Computed values

rev-vdW-DF2 predicts that adsorbed CH3 on Mo(110) with preadsorbed Cl at 8.9 atoms/nm² (1.12 nm² cell) (remark: the layer rearranges into a higher form than its reference, and a lower one may exist) has a shortest C–Mo bond length between adsorbate and surface of 2.29 Å, a shortest H–Mo bond length between adsorbate and surface of 2.09 Å and a longest C-H bond length in the adsorbate of 1.14 Å.